r2SCAN gives substitutional Fe in Si-I a shortest Fe–Si separation, defect charge +1 of 2.38 Å and a Fe dopant offset from the lattice site at q = +1 of 0.01 Å.
PBEsol on HSE06 geometries gives the Sr-F pair (Sr_{Hf}–F_{O}) in ferroelectric orthorhombic HfO₂ (charge 0, spin 1/2, on the O site with 3 Hf at a mean 2.10 Å, about C1 symmetry, nucleus: Sr with 7 O at 2.31 to 3.04 Å and 1 F at 2.44 Å, part of the defect, 2.33 Å from the atom with the most spin) (remark: this charge is never the stable one; the electron may be partly the host's own) a C_Q(⁸⁷Sr) of -68.5 MHz and a spin-up minus spin-down electron count in the atom's Voronoi cell of 0.022 electrons.
PBEsol on HSE06 geometries gives interstitial Rh in alpha-Al2O3 (R-3c) (charge 0, spin 1/2, about C1 symmetry, nucleus: Al with 5 O at 1.78 to 2.20 Å and 1 Rh at 2.16 Å, 2.16 Å from the atom with the most spin) (remark: the isotropic part lacks core polarization) an isotropic component of the aluminum-27 hyperfine interaction of -49.9 MHz and an axial part b of the aluminum-27 hyperfine interaction (A∥ = A_iso + 2b) of -0.47 MHz.
optB86b-vdW on r²SCAN geometries gives Y on Rh's site in RhSi (Pnma) (rich limits set by the pure elements or spontaneous vacancies, ignoring other compounds) (remark: not checked against measurements; may not be converged with the cell's size) a defect formation energy of dissolved Y, Rh-rich chemical potentials, bulk Y reference of 2.35 eV and a defect formation energy of dissolved Y, Si-rich chemical potentials, bulk Y reference of 0.78 eV.
r²SCAN ΔSCF predicts that the Y-La pair (Y_{Zr}–La_{Hf}) in ordered Hf₀.₅Zr₀.₅O₂ (Pc) (polar orthorhombic phase, Hf and Zr in alternate (001) planes, charge 0, atom: Hf with 8 O at 1.99 to 2.64 Å, 3.4 Å from the defect) (remark: such values missed their lab check, which had only other elements; the frozen core may make Hf's shifts 10 to 20% too large) has an E_B(Hf 4f) − E_B(Hf 4f, perfect crystal) of -0.01 eV, an initial-state term of ΔE_B(Hf 4f) (defective minus perfect crystal) of -0.02 eV and a ΔE_B(Hf 4f) due to final-state effects (vs. the pristine host) of 0.01 eV.
r²SCAN with HSE06 band edges gives a Co atom occupying a Nb lattice site in B-Nb₂O₅ (Δμ_i = 0 for all elements, relative to the elemental phases) (remark: not checked against measurements) a formation energy with the Fermi level at midgap of 8.26 eV and a favored charge state for the Fermi level at the gap center of -2 e.
HSE06 (relaxed in HSE06) gives an O vacancy in amorphous InGaZnO4 of low density (4.75 g/cm³) (168-atom sample no. 8) (remark: a learned potential made the glass; not checked against measurements; the RPA puts such levels lower in energy) a (+2/0) charge transition level below the conduction band minimum, between the most stable site of each charge state of 0.28 eV.
r2SCAN gives an In atom (bonded to 5 O at 2.07 to 2.17 Å) in amorphous phase of In-Ga-Zn-O with 1:4:1 cation stoichiometry (pristine structure from quench run 5) (remark: such values missed their lab check, which had only other elements; a learned potential made the glass) a ¹¹⁵In NMR quadrupolar coupling parameter C_Q of -201 MHz and an electric field gradient asymmetry parameter of 0.74.